First-principles data

1. ZrC (zirconium carbide) [Fm-3m], Si solute, chemical potentials bounded by the elemental phases or spontaneous vacancy formation, competing compounds not considered: PBEsol on r2SCAN geometries (remark: the same calculation in r2SCAN missed its lab check) equilibrium activation energy of diffusion by C vacancies, from its most stable site (Zr-rich) 2.44 eV, equilibrium activation energy of diffusion by C vacancies, from its most stable site (C-rich) 3.41 eV
2. clean (001) surface of germanium with 2×1 periodicity, reaction NH3(g) → NH2* + H* (dissociative adsorption; NH2 goes to the Ge atom and H to the Sn atom) at the two atoms of one dimer (bare Ge and bare Sn), in-plane supercell area 2.56 nm²: transition-state theory on r2SCAN+rVV10 (remark: this method missed its lab check on barriers) log10 of the rate of crossing the barrier in s⁻¹ (from the gas at 1 Torr, per free site, 300 °C) -1.5, log10 of the rate of crossing the barrier in s⁻¹ (from the gas at 1 Torr, per free site, 400 °C) -1.0, log10 of the rate of crossing the barrier in s⁻¹ (from the gas at 1 Torr, per free site, 500 °C) -0.5, log10 of the rate constant of crossing the barrier in s⁻¹ (from the adsorbed state, 300 °C) -1.2, log10 of the rate constant of crossing the barrier in s⁻¹ (from the adsorbed state, 400 °C) 0.8, log10 of the rate constant of crossing the barrier in s⁻¹ (from the adsorbed state, 500 °C) 2.4
3. vacuum-separated HfO2 (111) slab containing 6 cation planes and constructed from the non-centrosymmetric orthorhombic structure (space group Pca2_1), polar axis c, with 1 × (OH⁻ added on the positive face and H⁺ added on the negative face), doped with 1 Al for Hf and 1 interstitial H per 45 Å² cell, dopants in the middle layers: one-shot HSE06 on r2SCAN+rVV10 orbitals and geometries (remark: not checked against measurements; sensitive to the arrangement of H; the k-mesh can miss a band edge) ionisation energy (polarization's positive face) 7.31 eV, ionisation energy (polarization's negative face) 6.99 eV, electron affinity (polarization's positive face) 1.63 eV, electron affinity (polarization's negative face) 1.31 eV, computed band gap (counting any surface states) 5.68 eV
4. m-HfO2, (Sc(Hf)–Ta(Hf)) defect complex, charge +1, spin 1/2, about C1 symmetry, nucleus: O with 2 Hf at 2.03 to 2.11 Å and 1 Sc at 2.05 Å, 2.77 Å from the atom with the most spin: HSE06 principal ¹⁷O hyperfine value (smallest in size) -0.04 MHz, principal ¹⁷O hyperfine value (middle in size) -0.22 MHz, principal ¹⁷O hyperfine value (largest in size) -18.8 MHz, core-polarization part of the isotropic ¹⁷O hyperfine coupling 5.12 MHz